Computed values

Calculations on the band of the Mg-O stretch of OH2 bonded to Mg (one mode per cell) at the reacting site before the step Mg-O-H* + Hf(NMe2)4 → Mg-O-Hf(NMe2)3* + HNMe2 (earlier: MgCp2 binds at O-H and loses Cp as CpH, then H2O replaces the grafted group's Cp with OH, releasing CpH) on α-cristobalite SiO2(101) surface with 4.9 single silanol groups per nm² (simulation cell of 1.6 nm²) with rev-vdW-DF2 (remark: other bonds also changed, which the equation doesn't show) yield a mean bond distance of the stretching bonds of 2.010 Å.